Computed values

Within transition-state theory on ωB97M-V//r2SCAN+rVV10, the reaction [C4H9O3P]H* + HfI4 → [C4H9O3P]HfI3* + HI at a full inhibitor layer of butylphosphonic acid (bound by BuPO3H2 + OH* → PC4H10O3* + H2O; 3.4 per nm²), less one molecule per cell, on non-crystalline SiO2 with 4.1 surface OH groups per square nanometer (1.45 nm² cell, gas at 10 Pa) (remark: not checked against measurements; a chelated product may be lower; from a constrained structure, not a true saddle; one patch of a glass that a learned potential made; the products lie above the transition state; the slab has a lower form; with estimated vibrations) is found to have a log10 of the net rate per site in s⁻¹ at 150 °C, for this reaction in the absence of competing ones of 2.7, a log10 of the net rate per site in s⁻¹ at 250 °C, for this reaction in the absence of competing ones of 3.9 and a log10 of the net rate per site in s⁻¹ at 350 °C, for this reaction in the absence of competing ones of 3.9.
The reaction N-H* + Ru(chd)(CO)3 → N-Ru(CO)3(chd·H)* (Ru(chd)(CO)3 = tricarbonyl(1,3-cyclohexadiene)ruthenium) on amorphous Si3N4 with 4.3 NH2 and 4.3 NH per nm² (1.16 nm² cell, gas at 10 Pa) was studied in transition-state theory on ωB97M-V//r2SCAN+rVV10 (remark: r2SCAN+rVV10 missed its lab check on sticking probabilities; a lower path may exist; its edge-sharing tetrahedra may be unusually reactive; one patch of a glass that a learned potential made; the product can fall back, so it assumes a further step that takes 1 s; the slab has a lower form; with estimated vibrations), where its log10 of the net rate per site in s⁻¹ at 150 °C, for this reaction in the absence of competing ones equals -20.8, its log10 of the net rate per site in s⁻¹ at 250 °C, for this reaction in the absence of competing ones equals -19.1, its log10 of the net rate per site in s⁻¹ at 350 °C, for this reaction in the absence of competing ones equals -18.2 and its log10 of the net rate per site in s⁻¹ at 450 °C, for this reaction in the absence of competing ones equals -17.6.